{"formula": "Ni3GeSi2", "sg": "P2_1/m", "case": "neutral Ge-on-Ni antisite defect (Ge_Ni) (next to 2 Ge, 4 Ni and 4 Si), calculated in a cell of 24 atoms", "xc": "TM", "electronic density of states near the Fermi level (within about 0.4 eV) [states/eV per atom]": 0.367}
{"formula": "Ni6ZnAl8", "sg": "R-3", "case": "Cd at the Al position (Cd_Al) (11-fold site), substitution level 1/16", "xc": "DFT-PBEsol", "electronic density of states near the Fermi level (within about 0.4 eV) [states/eV per atom]": 0.353}
{"formula": "Mn2Au3Al", "sg": "P4mm", "case": "(110) facet, d_slab = 7.1 Å", "xc": "DFT-HSE06", "vacuum work function [eV]": 4.5}
{"formula": "RuSn4", "sg": "Ccce", "case": "(110) facet, d_slab = 8.2 Å", "xc": "DFT-HSE06", "vacuum work function [eV]": 4.4}